DFT-r2SCAN predicts that NaLiIn2O4 (I-4) (remark: doubtful: the cell and its end members may not have kept one structure) has a mixing enthalpy with respect to I-42d NaInO2 and I-42d LiInO2 of 20.35 meV per atom.